Calculated properties

We ran vdW-DF2 on adsorbed O2 on bare W(110) (coverage 0.88 per nm², reacted: split into 2 × O (on W), 1 O-O bond opened) (remark: the same calculation in r2SCAN+rVV10 missed its lab check; other products may be lower) and found that its adsorption energy of the reacted state relative to the gas-phase molecule (negative if exothermic) is -8.32 eV.

When oxygen-deficient antipolar Pbca ZrO2 with cation fractions of 6.25% Y and 3.12% Ti compensated by vacancies at 1.56% of the oxygen positions (stress-free, one quasi-random Zr29Y2TiO63 cell) is calculated with r2SCAN+rVV10, the average QTAIM atomic charge of Y is 2.25 e, the average QTAIM atomic charge of Zr is 2.69 e, the average QTAIM atomic charge of Ti is 2.35 e and the average QTAIM atomic charge of O is -1.34 e.